Computed values

When the (112) tetragonal LaGeSi surface [I4₁md, #109] is calculated with r2SCAN meta-GGA (remark: on the Ge side of (112), next to La and Si), the H₂ dissociation barrier relative to the adsorbed molecule at the r2SCAN level is 0.67 eV, the dissociative adsorption barrier of gas-phase H₂ (r2SCAN) is 0.539 eV, the r²SCAN co-adsorption energy of adjacent H₂ fragments is 0.51 eV and the transition-state (TS) energy for H₂ splitting at the r2SCAN level is 0.54 eV.